DFT results

* one N atom on free-standing monolayer h-BN with a four-atom hole (one N and its three neighbours) whose 6 rim atoms are replaced by O, at the transition state for permeation: r²SCAN+rVV10 (remark: changing places with one of the sheet's atoms may be far easier) out-of-plane distance from the sheet's midplane 0.01 Å, q_Bader(N) -0.04 e, site-projected magnetic moment of N inside its PAW sphere 2.06 Bohr magnetons, distance d(N–O) from the guest N to the sheet's closest O 2.57 Å, distance d(N–B) from the guest N to the sheet's closest B 2.93 Å, max. atomic displacement (sheet) 0.03 Å